When the band of the rock of NH2 bonded to Ge (one mode per cell) at the reacting site after the step NH3(g) → NH2* + H* (at the two atoms of one dimer (bare Ge and bare Ge)) on Si (001) (2×1 phase, H-capped elsewhere) (cell area 2.4 nm²) is calculated with r2SCAN+rVV10 (remark: not checked against measurements; this method's intensities are noisy on Si and Ge, and weak ones by twofold or more; the product may have lower forms), the surface-normal component of the infrared intensity per cell is 0.0 km/mol. When the band of the bend of OH bonded to Ge (the lower in wavenumber of 2 such; one mode per cell) at the reacting site after the step O-H* + SiMe3(NMe2) → O-SiMe3* + HNMe2 on Ge(100)-(2×1), with one OH and one H on each dimer, and every OH on the same side of the row (1.3 nm² cell) is calculated with r2SCAN+rVV10 (remark: not checked against measurements; this method's intensities are noisy on Si and Ge, and weak ones by twofold or more; the product may have lower forms), the surface-normal component of the infrared intensity per cell is 38 km/mol.